Computed values

compound & symmetry & system & method & displacement of Ce from the lattice site [Å] \\
\hline
C (carbon) & Fd-3m, No. 227 & substitutional Ce impurity, electrically neutral & r2SCAN meta-GGA & 0.00 \\